Calculated properties

Q: What does HSE06 hybrid DFT give for Ni_Pt in Ir2Pt [P-3m1] (1/9 substitution)?
A: The density of states within about 0.4 eV of the Fermi level is 0.807 states/eV per atom.